Within r2SCAN, the (130) surface of Pd3Ge (Cmcm) (ending in Ge over Pd) is found to have a perpendicular relaxation of the outermost germanium atoms away from the slab's central plane of 0.00 Å.
a wurtzite-stannite Cu2CdSiS4(120) slab (CuS-terminated, with CdS and S beneath) was studied in r2SCAN, where its perpendicular relaxation of the outermost copper atoms away from the slab's central plane equals -0.56 Å and its perpendicular relaxation of the outermost sulfur atoms away from the slab's central plane equals 0.03 Å.
a La2Pd3AuSn4(112) slab (P-4m2, tetragonal) (PdSn-terminated, with La2PdAuSn2 beneath) was studied in r2SCAN, where its perpendicular relaxation of the outermost tin atoms away from the slab's central plane equals -0.05 Å and its perpendicular relaxation of the outermost palladium atoms away from the slab's central plane equals -0.46 Å.
Within r2SCAN, a ScAsSe(001) slab (Pnma, orthorhombic) (Sc-terminated, with Se beneath) is found to have a perpendicular relaxation of the outermost scandium atoms away from the slab's central plane of -0.49 Å.
Within r2SCAN, the (111) surface of NiRhP (P4/nmm) (ending in P over Rh) is found to have a perpendicular relaxation of the outermost phosphorus atoms away from the slab's central plane of -0.15 Å.
a CoPd(010) slab (Cmcm, orthorhombic) (Pd-terminated, with Co beneath) was studied in r2SCAN, where its perpendicular relaxation of the outermost palladium atoms away from the slab's central plane equals -0.08 Å.
Within r2SCAN, the (100) surface of η-Ta2N3 (Pnma) (ending in N over Ta and N) is found to have a perpendicular relaxation of the outermost nitrogen atoms away from the slab's central plane of 0.49 Å.
Within r2SCAN, the (100) surface of Co3C (Pnma) (ending in Co over C) is found to have a perpendicular relaxation of the outermost cobalt atoms away from the slab's central plane of -0.16 Å.
a Ba3CaSn2(011) slab (Ibam, orthorhombic) (Sn-terminated, with Ba beneath) was studied in r2SCAN, where its perpendicular relaxation of the outermost tin atoms away from the slab's central plane equals -0.33 Å.
Within r2SCAN, a Sr5Ge3(112) slab (I4/mcm, tetragonal) (terminated by a half layer of Sr, with Sr beneath) is found to have a perpendicular relaxation of the outermost strontium atoms away from the slab's central plane of -0.35 Å.
The (101) surface of MnP-type WP (Pnma) (ending in P over P and W) was studied in r2SCAN, where its perpendicular relaxation of the outermost phosphorus atoms away from the slab's central plane equals -0.05 Å.
a CoGa2Se4(001) slab (I-4, tetragonal) (terminated by a half layer of Ga, with 2 Se beneath) was studied in r2SCAN, where its perpendicular relaxation of the outermost gallium atoms away from the slab's central plane equals -1.47 Å.
Within r2SCAN, a monoclinic SiP2O7(001) slab (O-terminated, with O beneath) is found to have a perpendicular relaxation of the outermost oxygen atoms away from the slab's central plane of 0.16 Å.
Within r2SCAN, a ScCrN2(10-11) slab (R-3m, rhombohedral) (terminated by a half layer of Sc, with N beneath) is found to have a perpendicular relaxation of the outermost scandium atoms away from the slab's central plane of -0.07 Å.
Within r²SCAN+rVV10, a SrCoP(001) slab (P4/nmm, tetragonal) (Sr-terminated, with P beneath) is found to have a perpendicular relaxation of the outermost strontium atoms away from the slab's central plane of -0.02 Å.
Within r2SCAN, the (001) surface of TaNb11 (Immm) (ending in 4 Nb over TaNb3) is found to have a perpendicular relaxation of the outermost niobium atoms away from the slab's central plane of -0.18 Å.